First-principles data

formula & system & method & remark & result \\
\hline
4-layer GaSe stack with AbbA BccB AbbA BaaB stacking & bottom-up stacking notation, uppercase anions & r²SCAN+rVV10 & not checked against measurements & mean electrostatic potential at layer 2's atoms minus layer 1's (from the bottom) -11.5 mV; electron transfer upward from layer 1 to layer 2 0.62 ×10¹² cm⁻²; mean electrostatic potential at layer 3's atoms minus layer 2's (from the bottom) 19.0 mV; electron transfer upward from layer 2 to layer 3 -0.66 ×10¹² cm⁻²; mean electrostatic potential at layer 4's atoms minus layer 3's (from the bottom) -7.9 mV; electron transfer upward from layer 3 to layer 4 0.07 ×10¹² cm⁻² \\
6L MoS$_2$ stack with AbA BcB CaC BcB AbA BcB stacking & bottom-up stacking notation, uppercase anions & LDA & not checked against measurements & mean electrostatic potential at layer 2's atoms minus layer 1's (from the bottom) -68.9 mV; mean electrostatic potential at layer 3's atoms minus layer 2's (from the bottom) -80.9 mV; mean electrostatic potential at layer 4's atoms minus layer 3's (from the bottom) 80.5 mV; mean electrostatic potential at layer 5's atoms minus layer 4's (from the bottom) 81.6 mV; mean electrostatic potential at layer 6's atoms minus layer 5's (from the bottom) -95.0 mV \\
few-layer MoSe$_2$ (N = 5) with AbA BcB CaC BcB CaC stacking & bottom-up stacking notation, uppercase anions & r²SCAN+rVV10 & not checked against measurements & mean electrostatic potential at layer 2's atoms minus layer 1's (from the bottom) -40.4 mV; electron transfer upward from layer 1 to layer 2 1.41 ×10¹² cm⁻²; mean electrostatic potential at layer 3's atoms minus layer 2's (from the bottom) -47.5 mV; electron transfer upward from layer 2 to layer 3 1.52 ×10¹² cm⁻²; mean electrostatic potential at layer 4's atoms minus layer 3's (from the bottom) 45.8 mV; electron transfer upward from layer 3 to layer 4 -1.54 ×10¹² cm⁻² \\
a 6-layer stack of BN in Ab Bc Ab Ca Bc Ca stacking & sites lettered from the bottom, anions in capitals & LDA & not checked against measurements & mean electrostatic potential at layer 2's atoms minus layer 1's (from the bottom) 157.4 mV; mean electrostatic potential at layer 3's atoms minus layer 2's (from the bottom) -141.6 mV; mean electrostatic potential at layer 4's atoms minus layer 3's (from the bottom) -147.6 mV; mean electrostatic potential at layer 5's atoms minus layer 4's (from the bottom) -142.5 mV; mean electrostatic potential at layer 6's atoms minus layer 5's (from the bottom) 126.4 mV \\